DFT results

Crystal & Space group & Theory & Mean Ca Bader volume [Å³] & Mean Fe Bader volume [Å³] & Mean Ru Bader volume [Å³] & Mean B Bader volume [Å³] \\
\hline
CaFeRuB2 & I-4m2 & r²SCAN & 13.8 & 12.5 & 18.5 & 13.6 \\